Formula, Symmetry, Theory, Average Bader volume of Mg [Å³], Average Bader volume of Ti [Å³], Average Bader volume of N [Å³]
Ti3MgN, Cmcm, r2SCAN meta-GGA, 7.6, 18.0, 13.8